Pt₅Ag₃ (space group R3̄m, #166)
functional: r2SCAN
calculated density: 17.03 g/cm^3
mean nearest-neighbour (NN) spacing: 2.798 angstrom
lattice parameter along the a axis: 5.597 angstrom
average of the 12 shortest interatomic distances from the Ag site: 2.819 angstrom

MgZnSe₂ (space group P1, #1)
functional: HSE06
calculated density: 4.164 g/cm^3
mean nearest-neighbour (NN) spacing: 2.496 angstrom

NbWPtCu (space group Pmm2)
functional: r2SCAN
calculated density: 14.77 g/cm^3
mean nearest-neighbour (NN) spacing: 2.727 angstrom
lattice parameter along the a axis: 2.731 angstrom
b lattice parameter: 4.478 angstrom
c: 4.920 angstrom
average of the 12 shortest interatomic distances from the Pt site: 2.770 angstrom

In₂Ge (space group Fm3̄m, #225)
functional: r2SCAN
calculated density: 6.303 g/cm^3
mean nearest-neighbour (NN) spacing: 2.957 angstrom
lattice parameter along the a axis: 6.829 angstrom
average of the 8 shortest interatomic distances from the Ge site: 2.957 angstrom

fluorite-type AuGa₂
functional: PBEsol
calculated density: 9.929 g/cm^3
mean nearest-neighbour (NN) spacing: 2.634 angstrom
lattice parameter along the a axis: 6.083 angstrom
average of the 4 shortest interatomic distances from the Ga site: 2.634 angstrom
experiment: a = 6.076 Å (C1)

CaLa₃Pd₂Si₂ (space group P1, #1)
functional: r2SCAN
calculated density: 5.808 g/cm^3
mean nearest-neighbour (NN) spacing: 2.834 angstrom
lattice parameter along the a axis: 7.421 angstrom
b lattice parameter: 7.431 angstrom
c: 8.437 angstrom
average of the 2 shortest interatomic distances from the Pd site: 2.631 angstrom

Ti₅VC₆ (space group C2/m, #12)
functional: r2SCAN
calculated density: 5.048 g/cm^3
mean nearest-neighbour (NN) spacing: 2.132 angstrom
lattice parameter along the a axis: 5.264 angstrom
b lattice parameter: 9.120 angstrom
c: 5.266 angstrom
∠(a, c) of the conventional cell: 109.5 degrees

Ca₅Ga₂As₄ (space group Cmce, #64)
functional: r2SCAN
calculated density: 3.280 g/cm^3
mean nearest-neighbour (NN) spacing: 2.699 angstrom
lattice parameter along the a axis: 5.748 angstrom
b lattice parameter: 13.43 angstrom
c: 16.77 angstrom
mean distance between the As site and its first-shell neighbors: 2.570 angstrom

NiTiO₃ (space group Pnma, #62)
functional: r2SCAN
calculated density: 5.245 g/cm^3
mean nearest-neighbour (NN) spacing: 1.958 angstrom
lattice parameter along the a axis: 5.251 angstrom
b lattice parameter: 7.404 angstrom
c: 5.035 angstrom
average of the 4 shortest interatomic distances from the Ni site: 2.031 angstrom
experiment: NiTiO3 (R-3): density = 5.097 g/cm³

Cd₃BeTe₄ (space group R3m, #160)
functional: HSE06
calculated density: 5.544 g/cm^3
mean nearest-neighbour (NN) spacing: 2.690 angstrom
lattice parameter along the a axis: 4.473 angstrom
c: 44.43 angstrom
average of the 4 shortest interatomic distances from the Be site: 2.607 angstrom

HfMn₂As₂ (space group I4/mmm, #139)
functional: r2SCAN
calculated density: 9.867 g/cm^3
mean nearest-neighbour (NN) spacing: 2.430 angstrom
lattice parameter along the a axis: 3.991 angstrom
c: 9.258 angstrom
average of the 5 shortest interatomic distances from the As site: 2.309 angstrom

Mn₂Co₃Ni₅ (space group P4/mmm, #123)
functional: PBEsol
calculated density: 9.189 g/cm^3
mean nearest-neighbour (NN) spacing: 2.425 angstrom
lattice parameter along the a axis: 2.425 angstrom
c: 17.83 angstrom
average of the 12 shortest interatomic distances from the Co site: 2.454 angstrom

C₈H₅BrN₂O₆ (space group P1̄, #2)
functional: rVV10
calculated density: 2.035 g/cm^3
mean nearest-neighbour (NN) spacing: 1.247 angstrom
lattice parameter along the a axis: 4.790 angstrom
b lattice parameter: 9.453 angstrom
c: 11.62 angstrom
mean distance between the Br site and its first-shell neighbors: 1.899 angstrom

FeNi₂ (space group Pnma, #62)
functional: PBEsol
calculated density: 8.982 g/cm^3
mean nearest-neighbour (NN) spacing: 2.450 angstrom
lattice parameter along the a axis: 4.950 angstrom
b lattice parameter: 3.483 angstrom
c: 7.430 angstrom
average of the 12 shortest interatomic distances from the Ni site: 2.471 angstrom
experiment: FeNi2 (awaruite, Pm-3m): density = 8.1 g/cm³ (natural mineral, specific gravity, minor Co, S and SiO2)

Zn5SeTe4 (space group I-4m2)
functional: HSE06
calculated density: 5.476 g/cm^3
mean nearest-neighbour (NN) spacing: 2.612 angstrom
lattice parameter along the a axis: 4.288 angstrom
c: 30.22 angstrom
average of the 4 shortest interatomic distances from the Zn site: 2.624 angstrom

AlTa₃C₄ (space group C2/m, #12)
functional: r2SCAN
calculated density: 11.89 g/cm^3
mean nearest-neighbour (NN) spacing: 2.183 angstrom
lattice parameter along the a axis: 10.36 angstrom
b lattice parameter: 3.122 angstrom
c: 5.418 angstrom
∠(a, c) of the conventional cell: 99.76 degrees

SrCl₂ (space group Pnnm, #58)
functional: PBEsol
calculated density: 2.691 g/cm^3
mean nearest-neighbour (NN) spacing: 2.871 angstrom
lattice parameter along the a axis: 6.615 angstrom
b lattice parameter: 6.658 angstrom
c: 4.441 angstrom
average of the 6 shortest interatomic distances from the Sr site: 2.875 angstrom
experiment: SrCl2 (Fm-3m): density = 3.09 g/cm³

AlGaNAs (space group Pmm2, #25)
functional: r2SCAN
calculated density: 4.801 g/cm^3
mean nearest-neighbour (NN) spacing: 2.105 angstrom
lattice parameter along the a axis: 3.557 angstrom
b lattice parameter: 3.590 angstrom
c: 15.08 angstrom
average of the 2 shortest interatomic distances from the Al site: 1.994 angstrom

Cu2ZnSnSTe3 (space group Cm)
functional: r2SCAN
calculated density: 5.746 g/cm^3
mean nearest-neighbour (NN) spacing: 2.438 angstrom
lattice parameter along the a axis: 8.369 angstrom
b lattice parameter: 8.444 angstrom
c: 7.255 angstrom
∠(a, c) of the conventional cell: 125.1 degrees

BiSb₃Se₃ (space group R3̄m, #166)
functional: r²SCAN+D3(BJ)
calculated density: 6.638 g/cm^3
mean nearest-neighbour (NN) spacing: 2.869 angstrom
lattice parameter along the a axis: 4.159 angstrom
c: 81.28 angstrom
mean distance between the Se site and its first-shell neighbors: 2.938 angstrom

Ta2Pt (space group I4/mcm)
functional: r2SCAN
calculated density: 17.51 g/cm^3
mean nearest-neighbour (NN) spacing: 2.690 angstrom
lattice parameter along the a axis: 6.396 angstrom
c: 5.164 angstrom
average of the 10 shortest interatomic distances from the Pt site: 2.712 angstrom

HfZrW2Si4 (space group Pmmm)
functional: r2SCAN
calculated density: 9.839 g/cm^3
mean nearest-neighbour (NN) spacing: 2.624 angstrom
lattice parameter along the a axis: 3.496 angstrom
b lattice parameter: 4.613 angstrom
c: 7.846 angstrom
average of the 4 shortest interatomic distances from the Zr site: 2.639 angstrom

RuFeZn4 (space group Pmmm)
functional: PBEsol
calculated density: 8.918 g/cm^3
mean nearest-neighbour (NN) spacing: 2.593 angstrom
lattice parameter along the a axis: 2.602 angstrom
b lattice parameter: 3.717 angstrom
c: 8.057 angstrom
average of the 12 shortest interatomic distances from the Zn site: 2.640 angstrom

Ta8Ge (space group I4/mmm)
functional: r2SCAN
calculated density: 15.84 g/cm^3
mean nearest-neighbour (NN) spacing: 2.823 angstrom
lattice parameter along the a axis: 9.635 angstrom
c: 3.434 angstrom
average of the 14 shortest interatomic distances from the Ge site: 3.009 angstrom